Computed values

* reaction Mo(N(CH3)2)2* → Mo(CH3NCH2)(N(CH3)2)* + H* on Mo(321): rev-vdW-DF2 (remark: this method missed its lab check) activation energy from the adsorbed reactant 0.52 eV